Calculated properties

α-alumina, substitutional Zr on the Al site paired with substitutional Cl on the O site, charge 0, spin 1, about C1 symmetry, nucleus: Al with 5 O at 1.77 to 2.04 Å and 1 Cl at 2.11 Å, 4.0 Å from the atom with the most spin
functional: DD-PBE0 on HSE06 geometries
remark: the ground state is unsure
²⁷Al CQ: -6.78 MHz
spin density integrated over the atom's Voronoi cell: 0.019 electrons

aluminum nitride (AlN), H interstitial defect paired with substitutional Zn on the Al site, charge -1, spin 1/2, about Cs symmetry, nucleus: Al with 4 N at 1.88 to 1.91 Å and 1 H at 1.96 Å, 1.96 Å from the atom with the most spin, mean of 2 alike
functional: PBEsol on HSE06 geometries
remark: this charge is never the stable one
²⁷Al CQ: -1.76 MHz
spin density integrated over the atom's Voronoi cell: 0.008 electrons